First-principles data

We ran r2SCAN on orthorhombic Ir2Ta (No. 65) and found that its density of electronic states g(E) within roughly 0.4 eV on either side of the Fermi level is 0.460 states/eV per atom.

When GdScCu4 (Pmna) (2 + 2 superlattice) is calculated with HSE06, the computed VBM–CBM gap is 0.00 eV.